DFT results

According to r2SCAN+rVV10, the reaction Ru(EtCp)2 → C14H17Ru* + H* (by C-H scission; Ru(EtCp)2 = bis(ethylcyclopentadienyl)ruthenium) at a full inhibitor layer of acetylacetone (enol) (bound by Hacac → C5H7O2* + ½ H2; 2.5 per nm²), less one molecule per cell, on bare Ru(0001) (1.57 nm² cell) has a C–H distance between the reacting atoms in the transition state of 1.56 Å, a H–Ru distance between the reacting atoms in the transition state of 1.69 Å and a C–Ru distance between the reacting atoms in the transition state of 2.14 Å.

At the RPBE on r2SCAN geometries level, the intrinsic stacking fault on (111) in Al (Fm-3m) (under 2% compressive biaxial strain in the plane) (remark: not checked against measurements) shows a planar fault energy of 119 mJ/m².

At the r2SCAN+rVV10 level, the etch step (*O)3SiF + HF(g) → (*O)2SiF2 + *OH (HF breaking the Si-O back bond) on a-SiO₂ (1.4 free OH nm⁻²) (at the Si atom initially bonded to one F (1.58 Å) and three O (1.63, 1.63, 1.65 Å), 1.65 Å bond cleaved, 1.45 nm² surface cell) (remark: one patch of a glass that a learned potential made; one site of one small amorphous model; other bonds change too; the surface is metastable, as it has a lower form; charges from the smooth valence density) shows a sum of the Bader charges of the atoms from the gas phase at the TS of -0.10 e and a summed Bader partial charge of the atoms supplied by the gas (after reaction, before product desorption) of -0.13 e.

At the r2SCAN-D4//PBE0-D3(BJ) level, the gas-phase reaction HfCp2Cl2 + H2O → HfCp2Cl(OH) + HCl (remark: not checked against measurements; the saddle lies below the separated products; the barrier from the reactants' complex may be much higher) shows a single-step enthalpy of the transition state relative to separated reactants at 298 K of 19.4 kJ/mol.

At the LAK with a full core hole on r2SCAN geometries level, an O atom (neighbours In at 2.05 Å (which has 6 O), In at 2.11 Å (5 O), In at 2.20 Å (6 O)) in a-In–Ga–Zn–O with cation ratio In:Ga:Zn = 3:1:2 (quenched sample no. 3, free of defects, convolved with a 1 eV broadening function, energies calibrated on the observed peak of ZnO) (remark: not checked against measurements; a learned potential made the glass) shows an O K-edge XAS peak cross-section (1st of 3 peaks) of 1.14 Mb, an O K-edge XAS intensity at the top of peak 2 of 3 (as a cross section) of 0.71 Mb and an O K-edge XANES intensity at the top of peak 3 of 3 (as a cross section) of 0.60 Mb.

At the r2SCAN+rVV10 level, the clean p(2×2)-reconstructed Si(100) surface with asymmetric (buckled) dimers after uptake of 1.7 HBr/nm² (1.18 nm^2 surface supercell) shows a mean QTAIM (Bader) atomic charge of added Br bonded to 1 Si of -0.70 e and a d(Br-Si), mean for added Br bonded to 1 Si of 2.245 Å.

At the LAK on r2SCAN geometries level, an O atom (bonded to 3 In; 3.61 Å from the defect) at interstitial H (charge -1; as H on metal; nearest metals Zn at 1.7 Å, In at 2.0 Å, Ga at 2.5 Å, Zn at 3.0 Å and In at 3.1 Å) in a-In–Ga–Zn–O with cation ratio In:Ga:Zn = 4:2:3 (remark: such values missed their lab check; a learned potential made the glass; usually not the lowest form at this charge; includes a lasting rearrangement of the glass) shows a NQCC C_Q for ¹⁷O of 5.70 MHz.

According to HSE06 on r2SCAN geometries, an In atom (bonded to 5 O; 3.20 Å from the defect) at an O vacancy holding one H (charge +1; as H on metal; the missing O was bonded to 2 In and 1 Ga; nearest metals Ga at 2.0 Å, In at 2.4 Å, In at 2.7 Å, In at 3.1 Å and In at 3.3 Å) in a-In–Ga–Zn–O with cation ratio In:Ga:Zn = 10:1:1 (remark: such values missed their lab check, which had only other elements; a learned potential made the glass) has a ¹¹⁵In nuclear quadrupole coupling constant (C_Q) of -304 MHz.

At the DD-PBE0 on HSE06 geometries level, a defect pair of a Si vacancy and N on the C site in 4H-silicon carbide (4H polytype, charge -1, spin 1, on the hexagonal site of C and the quasi-cubic site of Si, about Cs symmetry, nucleus: Si with 4 C at 1.84 to 1.90 Å, 1.84 Å from the atom with the most spin, mean of 2 alike) (remark: the isotropic part lacks core polarization) shows a ²⁹Si a_iso of 10.1 MHz and an anisotropic ²⁹Si hyperfine constant b (A∥ = a + 2b) of -0.69 MHz.

At the harmonic transition-state theory on r2SCAN+rVV10//rev-vdW-DF2 level, the reaction CHNH2* → CNH2* + H* on N/Ti-terminated TiN(100) (remark: the same calculation in rev-vdW-DF2 missed its lab check on barriers) shows a log10 of the rate constant of the forward reaction in s⁻¹ at 200 °C of 0.8, a log10 of the rate constant of the forward reaction in s⁻¹ at 300 °C of 3.0, a log10 of the rate constant of the forward reaction in s⁻¹ at 400 °C of 4.7 and a log10 of the reverse rate constant in s⁻¹ at 300 °C, per site at unit coverages of 11.9.

According to r²SCAN, an In atom (neighbours O at 2.07, 2.08, 2.10, 2.15 and 2.19 Å; nearest metal Ga at 2.86 Å; 2.41 Å from the defect) at an O vacancy (charge +1; the missing O was bonded to 1 In and 3 Zn; nearest metals Zn at 1.7 Å, Zn at 1.7 Å, Zn at 1.9 Å, In at 2.4 Å and Ga at 3.6 Å) in a-In–Ga–Zn–O with cation ratio In:Ga:Zn = 1:1:4 (remark: not checked against measurements; a learned potential made the glass; this method's Ga and In couplings were 30 to 70% too small in two measured radicals; the isotropic part lacks core polarization; this form is never the stable one in HSE06) has an isotropic hyperfine interaction with the indium-115 nucleus of -49.4 MHz, a ¹¹⁵In HFCC (smallest-magnitude principal component) of -45.1 MHz, an A_mid(¹¹⁵In) (hyperfine principal value of intermediate magnitude) of -51.3 MHz and a largest-magnitude principal value of the ¹¹⁵In hyperfine tensor of -52.0 MHz.

At the HSE06 on r2SCAN geometries level, an O atom (bonded to 2 Ga and 1 Zn; 3.08 Å from the defect) at an O vacancy holding one H (charge -1; as H on metal; the missing O was bonded to 3 Ga; nearest metals In at 1.6 Å, Zn at 1.7 Å, In at 2.6 Å, Ga at 2.7 Å and Zn at 3.9 Å) in a-In–Ga–Zn–O with cation ratio In:Ga:Zn = 1:2:1 (remark: such values missed their lab check; a learned potential made the glass; metals trap two of the electrons, and in HSE06 such forms are almost never as stable as charge +1) shows a NQCC C_Q for ¹⁷O of -4.63 MHz.

At the r2SCAN ΔSCF on r2SCAN+rVV10 geometries level, a surface O atom (bonded to 2 Hf, and to Al of the adsorbate; level with the adsorbate-free surface's top heavy atom) beside intact adsorbed AlMe2Cl on bare monoclinic HfO2(-111) (coverage 0.76 per nm²) (remark: its lab check passed, but had no case like this) shows an O 1s core ionization energy (relative to the vacuum level of the surface with no adsorbate, calibrated using one experimental peak) of 535.40 eV, a ΔE_B(O 1s) relative to the substrate line of -0.08 eV, an O 1s CLS in the initial-state approximation, relative to the substrate peak of -0.57 eV and a final-state contribution to the O 1s core-level shift relative to the substrate peak of 0.49 eV.

According to optB88-vdW//rev-vdW-DF2, CH₃I* → CH₃* + I* on the Mo/N-terminated β-Mo₂N(001) surface (remark: the same calculation in rev-vdW-DF2 missed its lab check) has a reaction barrier measured from the adsorbed reactant of 0.24 eV and an apparent activation energy relative to the gas-phase reactant of -0.92 eV.

According to scalar-relativistic r2SCAN, a pair of neutral H and Sb atoms in vacuum (positive sign corresponds to δ+ on Sb, lowest electronic state obtained) has a dipole moment at a separation of 1.2 Å of -0.84 D, a dipole moment at a separation of 1.3 Å of -0.65 D and a dipole moment at a separation of 1.4 Å of -0.46 D.

According to LAK on r2SCAN geometries, a Zn atom (bonded to 4 O at 1.92 to 2.04 Å) in low-density amorphous structure of InGaZnO₄ at 5.53 grams per cubic centimetre (defect-free, melt-quenched sample 2) (remark: such values missed their lab check; a learned potential made the glass) has a C_Q(⁶⁷Zn) of 17.8 MHz.